Compound; System; Functional; Remark; Result
TiN (100), bare; "reaction C6H9* + H2 → BuCCH + H* at a full inhibitor layer of 1-hexyne (bound by BuCCH → C6H9* + ½ H2; 5.6 per nm²), cell footprint 1.78 nm²"; RPBE//r²SCAN+rVV10; r2SCAN+rVV10 missed its lab check on layers' densities and losses; "energy barrier with respect to the adsorbed state 0.82 eV; transition-state energy referenced to the reactants at infinite separation 0.89 eV; reaction energy before product desorption, relative to the separated reactants 0.88 eV; reaction energy to the fully separated products, referenced to the separated reactants -0.07 eV; E(separated products) − E(separated reactants), with the surface annealed -0.84 eV; by-product desorption energy -0.96 eV"
clean Ru(0001) surface; "reaction Ru(EtCp)2 → C14H17Ru* + H* (by C-H scission; Ru(EtCp)2 = bis(ethylcyclopentadienyl)ruthenium) at a full inhibitor layer of octylphosphonic acid (bound by OctPO3H2 → PC8H18O3* + ½ H2; 5.7 per nm²), less one molecule per cell,, lateral cell area 1.57 nm², under 10 Pa of gas"; transition-state theory on r²SCAN+rVV10; "not checked against measurements; from a constrained structure, not a true saddle; the reference layer relaxed to a lower form; with estimated vibrations"; "activation energy of the reaction from the adsorbed state, from the local Arrhenius slope at 250 °C 3.04 eV; log10 of the pre-exponential factor for the reaction from the adsorbed state in s⁻¹ at 250 °C 12.8; common logarithm of the forward reaction rate coefficient (per second, from the adsorbed state) at 250 °C -16.4; log10 of the reaction probability at 250 °C -29.8"
clean Cu(110) surface; "reaction Hf(NMe2)4 → Hf(NMe2)3* + NMe2* (Hf(NMe2)4 = tetrakis(dimethylamido)hafnium) at a full inhibitor layer of aniline (bound by aniline → C6H6N* + ½ H2; 3.7 per nm²), less one molecule per cell,, cell footprint 1.08 nm²"; rev-vdW-DF2//r²SCAN+rVV10; not checked against measurements; "transition-state energy referenced to the reactants at infinite separation -0.22 eV; energy barrier with respect to the adsorbed state 0.91 eV; reaction energy before product desorption, relative to the separated reactants -0.67 eV"
amorphous HfO2 with 6.7 OH per nm²; "MoCl5 adsorbed on a full inhibitor layer of bis(dimethylamino)dimethylsilane (bound by SiMe2(NMe2)2 + H* → SiC4H12N* + C2H7N; 1.7 per nm²), less one molecule per cell,, 1.19 nm² cell"; r²SCAN+rVV10; "its electronic state is in doubt; one patch of a glass that a learned potential made"; "shortest distance from the molecule's Cl to the surface's H 2.33 Å; shortest distance from the molecule's Cl to the surface's Hf 3.02 Å; vertical position of the precursor's Mo atom relative to the topmost non-hydrogen atom of the unperturbed layer, positive above -2.2 Å; Bader net charge of the adsorbate -0.27 e"